We ran DFT (r2SCAN) on Ru5Ga4Ge [P4/mmm] and found that its PDOS(EF) of ruthenium 4d orbitals per eV per atom of Ru is 1.36, its PDOS(EF) of gallium 4s orbitals per eV per atom of Ga is 0.014, its PDOS(EF) of gallium 4p orbitals per eV per atom of Ga is 0.12, its PDOS(EF) of germanium 4s orbitals per eV per atom of Ge is 0.044 and its PDOS(EF) of germanium 4p orbitals per eV per atom of Ge is 0.11.